BaPt3As [C2/c, No. 15]
functional: BEEF-vdW
DOS within ~0.4 eV of E_F: 0.470 states/eV per atom

phi-AgIn2 [I4/mcm], V substituting for In, 1 in 16
functional: HSE06
DOS within ~0.4 eV of E_F: 0.363 states/eV per atom
spin polarization ratio near the Fermi energy: 5.11 %
total magnetization of the cell: 3.302 Bohr magnetons
largest on-site spin moment: 3.076 Bohr magnetons

La2Pd3CuAl4 [P-4m2, No. 115], lithium-for-palladium substitution (4-fold site), 1 in 12
functional: r²SCAN
DOS within ~0.4 eV of E_F: 0.679 states/eV per atom

Hf2Zr2S5Te3 [P1, No. 1], neutral tellurium vacancy (site 3 of 3), 24-atom cell, from the pure elements
functional: r2SCAN+rVV10+SOC
remark: doubtful: it includes the strain energy of another functional's geometry
defect formation energy: 3.15 eV

MoPd2 [Cmcm], (100) surface, 8.2 Å film
functional: LDA
WF: 5.22 eV

Mg3ZnO4 (100) [P4/nmm, No. 129], 6.0 Å film
functional: HISS
computed E_g (direct): 3.531 eV

TiMo3S4Se4 [P3m1], neutral S vacancy (site 1 of 4), 36-atom cell, from the pure elements
functional: r2SCAN+D3(BJ)
defect formation energy: 3.59 eV

AgBrCl [P2_1/m, No. 11], nanosheet, 2 layers
functional: r2SCAN+D3(BJ)
DOS within ~0.2 eV of E_F: 0.694 states/eV per atom

Fr2AgSbCl6 [Fm-3m, No. 225], neutral chlorine vacancy, 30-atom cell
functional: HSE06
computed widest DOS gap near the Fermi level E_F: 1.192 eV
computed occupied-unoccupied gap: 1.192 eV
total magnetization of the cell: 1 Bohr magnetons
largest on-site spin moment: 0.393 Bohr magnetons

NbRh [P4/mmm, No. 123], palladium-for-rhodium substitution, 25% Pd
functional: HSE12s
DOS within ~0.4 eV of E_F: 0.673 states/eV per atom

AgGaBr2I2 [P1, No. 1], neutral gallium-on-silver antisite, 30-atom cell
functional: SOGGA
computed widest DOS gap near the Fermi level E_F: 2.476 eV
computed occupied-unoccupied gap: 2.476 eV

SrRu2O6 [P-31m, No. 162], indium-for-ruthenium substitution, 16.7% In
functional: r²SCAN
remark: doubtful: the cells may be in different spin or electronic states, so their differences needn't come from the stated change
cell parameter a: 5.273 Å
length of lattice vector c: 5.231 Å
lattice volume change on a per-atom basis: 2.902 %